| Formula | Theory | Remark | Result |
|---|---|---|---|
| film of P212121 BaSiO3(001) on R-3 ZnSnF6(11-20) | r2SCAN+rVV10 | - | ideal work of separation 1.05 J/m2; d_min (film–substrate) 1.89 Å; interfacial dipole shift -2.90 eV |
| film of P42/mnm MgF2(100) on P63/mmc MoS2(0001), fit 2 | r2SCAN+rVV10 | - | ideal work of separation 0.205 J/m2; d_min (film–substrate) 2.96 Å; interfacial dipole shift 0.0278 eV |
| film of P42/mnm IrO2(101) on R-3c LaAlO3(0001), fit 4 | r2SCAN+rVV10 | this method failed a lab check: work of separation | ideal work of separation 1.71 J/m2 |
| film of P63/mmc TaS2(0001) on P-6m2 NbN(10-12), fit 3 | r2SCAN+rVV10 | - | ideal work of separation 2.83 J/m2; d_min (film–substrate) 2.43 Å; work function of the film minus that of the substrate 2.13 eV |
| Y2SiO5(−111) (X2 oxyorthosilicate type) with a Fe(110) overlayer | r2SCAN+rVV10 | this method failed a lab check: a work of adhesion's change between two substrates | ideal work of separation 1.39 J/m2; adhesion work (no more than twice the surface energy of the metal) 1.39 J/m2; contact angle 121 deg |
| film of F-43m ZnSe(110) on I23 Bi12SiO20(110) | r2SCAN+rVV10 | - | ideal work of separation 0.483 J/m2; d_min (film–substrate) 1.92 Å; interfacial dipole shift 0.812 eV |
| film of Fm-3m LiCl(100) on I4/mmm OsAl2(001) | r2SCAN+rVV10 | - | ideal work of separation 0.319 J/m2; d_min (film–substrate) 2.86 Å; interfacial dipole shift -0.338 eV |
| film of P-4m2 AlInP2(100) [zincblende (110)] on I4/m Ba2CaWO6(101), fit 4 | r2SCAN+rVV10 | - | ideal work of separation 1.10 J/m2; d_min (film–substrate) 1.71 Å; interfacial dipole shift 3.45 eV |
| film of P63mc MgTe(10-10) on P21/m PbTi3O7(001), fit 2 | r2SCAN+rVV10 | - | ideal work of separation 0.712 J/m2; d_min (film–substrate) 1.90 Å; interfacial dipole shift 1.11 eV |
| Fm-3m Al(111) on P6/mmm HfB2(0001) | r2SCAN+rVV10 | - | ideal work of separation 3.64 J/m2; d_min (film–substrate) 2.75 Å; work function of the film minus that of the substrate -0.803 eV |
| film of Ama2 Sr2SnS4(010) on P4mm BaTiO3(110) | r2SCAN+rVV10 | - | ideal work of separation 1.05 J/m2; d_min (film–substrate) 2.45 Å; interfacial dipole shift 0.00973 eV |
| film of P-6m2 ZrTe(11-20) on Imma Ca3GeO(110) | r2SCAN+rVV10 | this method failed a lab check: work of separation | ideal work of separation 1.72 J/m2 |
| film of P-6m2 NbN(10-11) on R-3c Ni3C(10-14) | r2SCAN+rVV10 | - | ideal work of separation 4.69 J/m2; d_min (film–substrate) 1.92 Å; work function of the film minus that of the substrate -0.897 eV |
| film of P63/mmc WSe2(0001) on P-4m2 CdZnTe2(100) [zincblende (110)] | r2SCAN+rVV10 | - | ideal work of separation 0.218 J/m2; d_min (film–substrate) 3.50 Å; interfacial dipole shift -0.0339 eV |
| film of P-3m1 SiTe2(0001) on P63/mmc GaS(0001) | r2SCAN+rVV10 | this method failed a lab check: work of separation | ideal work of separation 0.236 J/m2 |
| film of Fm-3m SrS(100) on F-43m GaSb(100) | r2SCAN+rVV10 | - | ideal work of separation 0.646 J/m2; d_min (film–substrate) 2.46 Å; interfacial dipole shift -1.72 eV |